Crystal & Symmetry & Case & Functional & Work function φ [eV] \\
\hline
LaIrPO & P4/nmm, tetragonal & (101) slab & r2SCAN & 4.07 \\
Zr5CuSb3 & P63/mcm, hexagonal & (21-30) slab & r2SCAN & 3.99 \\
Zr3O & R-3c & (11-26) surface & PBEsol & 3.29 \\
Ca5Ag3 & I4/mcm & (001) surface & r2SCAN & 3.06 \\
YAuIn2 & I4/mmm, tetragonal & (114) slab & r2SCAN & 3.91 \\
Fe5Al4 & I4/mmm & (411) surface & r2SCAN & 4.53 \\
RuGa2 & Fddd, orthorhombic & (131) slab & r2SCAN & 4.63 \\
MoNi8 & I4/mmm, tetragonal & (411) slab & r2SCAN & 4.76 \\
NbRhGe & Pnma & (012) surface & r2SCAN & 4.34 \\
MnCu4In & P63mc, hexagonal & (11-20) slab & r2SCAN & 4.20 \\
SrTi2As2O & P4/mmm, tetragonal & (001) slab & PBEsol & 1.96 \\
WCoB & Pnma, orthorhombic & (001) slab, spin-unpolarized & r2SCAN & 4.68 \\
Ba4Nb25O40 & P2/m, monoclinic & (100) slab & r2SCAN & 2.98 \\
TiPt8 & I4/mmm, tetragonal & (110) slab & r2SCAN & 5.39 \\
Mg5Cd6 & Cmmm, orthorhombic & (111) slab & r2SCAN & 3.89 \\
HfMoTc2 & Fm-3m, cubic & (211) slab & r2SCAN & 3.82 \\